First-principles data

hydroxylated monoclinic HfO2(-111), with 2.3 terminal OH and 2.3 bridging OH per nm², Ru atom (in C8H10O2Ru; bonded to 6 C, and to O of the surface) of the adsorbed product of the step Ru(dmbd)(CO)3 → Ru(dmbd)(CO)2* + CO (dmbd = 2,3-dimethylbutadiene), coverage 0.76 per nm² by r²SCAN ΔSCF on r²SCAN+rVV10 geometries (remark: not checked against measurements; the product may have lower forms; less sure for a transition metal in a compound) → core-level Ru 3d5/2 binding-energy shift (relative to Ru bonded to 7 C in gaseous Ru(dmbd)(CO)3) -1.09 eV, initial-state part of the Ru 3d5/2 shift (relative to Ru bonded to 7 C in gaseous Ru(dmbd)(CO)3) -0.24 eV, final-state (screening) part of the Ru 3d5/2 shift (relative to Ru bonded to 7 C in gaseous Ru(dmbd)(CO)3) -0.85 eV